Simulation summary

With B2GP-PLYP-D3(BJ)//ωB97X-D3(BJ), we obtain for the gas-phase reaction Co(CO)(NO)(tetrahydrofuran) + e⁻ → Co(CO)(NO)⁻ + tetrahydrofuran⁺ + e⁻ (thf: tetrahydrofuran) (remark: not checked against measurements) a thermodynamic energy threshold E$_{thr}$ at 0 K of 8.57 eV.

Calculations on the gas-phase ion-pair formation e⁻ + Hf(iPr)(NMe2)3 → Hf(NMe2)3⁺ + iPr⁻ + e⁻ with r2SCAN-D4//ωB97X-D3(BJ) (remark: not checked against measurements) yield a thermodynamic energy threshold E$_{thr}$ at 0 K of 8.42 eV.

With B2GP-PLYP-D3(BJ)//ωB97X-D3(BJ), we obtain for the gas-phase dissociative ionization e⁻ + BH2(SMe) → BH2 + SMe⁺ (rearranged) + 2 e⁻ (remark: not checked against measurements) a thermodynamic energy threshold E$_{thr}$ at 0 K of 12.58 eV.

With CCSD(T)//ωB97X-D3(BJ), we obtain for the gas-phase dissociative ionization e⁻ + SnCl2(SMe2) → SnCl2⁺ + Me2S + 2 e⁻ (remark: not checked against measurements) a thermodynamic energy threshold E$_{thr}$ at 0 K of 10.84 eV.

With CCSD(T)//ωB97X-D3(BJ), we obtain for the gas-phase dissociative ionization e⁻ + Ta(vinyl)Cl4 → Ta(vinyl)Cl3 + Cl⁺ + 2 e⁻ (remark: not checked against measurements) a thermodynamic energy threshold E$_{thr}$ at 0 K of 16.66 eV.

Calculations on dissociative ionization of gaseous TaCl$_5$(NH$_3$) to TaCl$_5$⁺ + NH$_3$ + 2e⁻ by electron impact with CCSD(T)//ωB97X-D3(BJ) (remark: not checked against measurements) yield a thermodynamic energy threshold E$_{thr}$ at 0 K of 11.54 eV.

Calculations on the gas-phase dissociative ionization e⁻ + SeMe(NEt2) → Se(NEt2) + CH3⁺ + 2 e⁻ with B2GP-PLYP-D3(BJ)//ωB97X-D3(BJ) (remark: not checked against measurements) yield a thermodynamic energy threshold E$_{thr}$ at 0 K of 11.86 eV.

With PBE0-D3(BJ)//ωB97X-D3(BJ), we obtain for the gas-phase dissociative ionization e⁻ + WHEt5 → WEt5⁺ + H + 2 e⁻ (remark: not checked against measurements) a thermodynamic energy threshold E$_{thr}$ at 0 K of 7.96 eV.

Calculations on the gas-phase ion-pair formation e⁻ + GaCl(NMe2)2 → GaCl(NMe2)⁻ + NMe2⁺ (rearranged) + e⁻ with PBE0-D3(BJ)//ωB97X-D3(BJ) (remark: not checked against measurements) yield a thermodynamic energy threshold E$_{thr}$ at 0 K of 6.56 eV.

With PBE0-D3(BJ)//ωB97X-D3(BJ), we obtain for the gas-phase dissociative ionization e⁻ + GaH2(SMe) → GaH2 + SMe⁺ (rearranged) + 2 e⁻ (remark: not checked against measurements) a thermodynamic energy threshold E$_{thr}$ at 0 K of 11.49 eV.

Calculations on the gas-phase dissociative electron attachment e⁻ + Zr(NMe2)3(OSiH3) → Zr(NMe2)3 + SiH3O⁻ with ωB97M-V//ωB97X-D3(BJ) (remark: not checked against measurements) yield a thermodynamic energy threshold E$_{thr}$ at 0 K of 2.71 eV.

With r2SCAN-D4//ωB97X-D3(BJ), we obtain for the gas-phase dissociative ionization e⁻ + Cr(CO)5(OH2) → Cr(CO)5 + H2O⁺ + 2 e⁻ (remark: not checked against measurements) a thermodynamic energy threshold E$_{thr}$ at 0 K of 13.18 eV.

With ωB97M-V//ωB97X-D3(BJ), we obtain for the gas-phase dipolar dissociation e⁻ + LaCl$_3$·THF → LaCl$_2$·THF⁺ + Cl⁻ + e⁻ (thf: tetrahydrofuran) (remark: not checked against measurements) a thermodynamic energy threshold E$_{thr}$ at 0 K of 6.92 eV.

Calculations on the gas-phase dissociative electron attachment e⁻ + CoCp(CO)(SMe2) → Co(CO)(SMe2) + Cp⁻ with r2SCAN-D4//ωB97X-D3(BJ) (remark: not checked against measurements; the double hybrid and the other functionals disagree; a ground state's spin is unsure) yield a thermodynamic energy threshold E$_{thr}$ at 0 K of 1.70 eV.

Calculations on the gas-phase ion-pair formation e⁻ + BMe2(SiMe3) → BMe2⁺ + SiMe3⁻ + e⁻ with r2SCAN-D4//ωB97X-D3(BJ) (remark: not checked against measurements) yield a thermodynamic energy threshold E$_{thr}$ at 0 K of 8.74 eV.

Calculations on gas-phase formation of a rearranged NiPr$_2$⁺ ion via e⁻ + MgCl(NiPr$_2$) → MgCl + NiPr$_2$⁺ + 2e⁻ with B2GP-PLYP-D3(BJ)//ωB97X-D3(BJ) (remark: not checked against measurements) yield a thermodynamic energy threshold E$_{thr}$ at 0 K of 7.66 eV.

Calculations on the gas-phase dissociative electron attachment e⁻ + Ga(OH)(Me-amd)2 → Ga(OH)(Me-amd)⁻ + Me-amd (Me-amd: N,N'-dimethylacetamidinato) with r2SCAN-D4//ωB97X-D3(BJ) (remark: not checked against measurements) yield a thermodynamic energy threshold E$_{thr}$ at 0 K of 2.26 eV.

Calculations on the gas-phase ion-pair formation e⁻ + Pt(CO)2(py) → Pt(CO)(py)⁻ + CO⁺ + e⁻ (py: pyridine) with PBE0-D3(BJ)//ωB97X-D3(BJ) (remark: not checked against measurements) yield a thermodynamic energy threshold E$_{thr}$ at 0 K of 13.89 eV.

With CCSD(T)//ωB97X-D3(BJ), we obtain for the gas-phase dissociative electron attachment e⁻ + In(iPr)2 → In(iPr)⁻ + iPr (remark: not checked against measurements) a thermodynamic energy threshold E$_{thr}$ at 0 K of 0.51 eV.

Calculations on the reaction WCl$_5$(thf)(g) + e⁻ → WCl$_5$⁻(g) + THF(g) (thf: tetrahydrofuran) with r2SCAN-D4//ωB97X-D3(BJ) (remark: not checked against measurements) yield a thermodynamic energy threshold E$_{thr}$ at 0 K of -2.07 eV.

Calculations on the gas-phase dissociative ionization e⁻ + BCpMe2 → BCpMe + CH3⁺ + 2 e⁻ with r2SCAN-D4//ωB97X-D3(BJ) (remark: not checked against measurements) yield a thermodynamic energy threshold E$_{thr}$ at 0 K of 13.86 eV.

With r2SCAN-D4//ωB97X-D3(BJ), we obtain for the gas-phase ion-pair formation e⁻ + Rh(iPr-amd)(C2H4) → Rh(C2H4)⁺ + iPr-amd⁻ + e⁻ (iPr-amd: N,N'-diisopropylacetamidinato) (remark: not checked against measurements) a thermodynamic energy threshold E$_{thr}$ at 0 K of 8.62 eV.

With B2GP-PLYP-D3(BJ)//ωB97X-D3(BJ), we obtain for the gas-phase ion-pair formation e⁻ + Nb(O)Et3 → NbEt3⁺ + O⁻ + e⁻ (remark: not checked against measurements) a thermodynamic energy threshold E$_{thr}$ at 0 K of 12.10 eV.

With CCSD(T)//ωB97X-D3(BJ), we obtain for the gas-phase dissociative ionization e⁻ + CoCp(NH3) → CoCp⁺ + NH3 + 2 e⁻ (remark: not checked against measurements; some of this molecule's thresholds have a large triples correction) a thermodynamic energy threshold E$_{thr}$ at 0 K of 8.28 eV.